Computed values

When Ge3NiPt2Ti3 (space group P3m1) is calculated with r²SCAN, the V/N is 16.7 Å³/atom. We ran vdW-DF3-opt1 on ordered Sr0.5Ca2.5Mg2 (space group P4/mmm) (remark: doubtful: it includes the strain energy of another functional's geometry) and found that its E_f is -0.07 eV/atom. When a neutral Ir-on-Pd antisite defect (next to 12 Pd) in IrPd7 (space group Fm-3m) (supercell size: 32 atoms, chemical potential limit: Ir-rich) is calculated with r²SCAN, the E_form is 0.70 eV. When a thin film exposing the (100) face of HfPt2ScSr (≈9 Å thick, Pt → Ir substitution at the outermost Pt sites) is calculated with r²SCAN, the density of states within about 0.2 eV of the Fermi energy is 0.775 states/eV per atom. We ran PBEsol on the Ag2Ba2Ca3 (001) surface (space group C2/m) (8.8-Å-thick slab) and found that its work function is 2.73 eV. We ran r²SCAN+D3(BJ)-ATM on the Ge2TaTi2 (100) surface (space group P4/mbm) (10.2-Å-thick slab) and found that its work function is 4.20 eV. When a (001) film of MgScPt (about 8 Å thick (on the ordered crystal's own axes), with Hf for the outermost Sc) is calculated with MVS, the work function is 3.88 eV. When ordered Ta0.75Nb0.25CrB2 (space group Cm) is calculated with PBEsol, the V/N is 9.7 Å³/atom.